Simulation summary

Task: estimate the B2GP-PLYP-D3(BJ)//ωB97X-D3(BJ) result for gaseous Nb(NtBu)Br (name: bromo(tert-butylimido)niobium) (remark: the singlet is spin-contaminated, so the true gap is probably about twice this).
Answer: electronic energy difference (singlet minus triplet) 0.21 eV

Task: estimate the optB88-vdW//rev-vdW-DF2 result for MoO2F2 adsorbed on Mo(110) with an H precoverage of 10.7 nm⁻² (1.12 nm² cell) (remark: the same calculation in rev-vdW-DF2 missed its lab check on clean surfaces; it may split as it lands).
Answer: weakening of adsorption relative to the clean surface (positive if weaker) 0.53 eV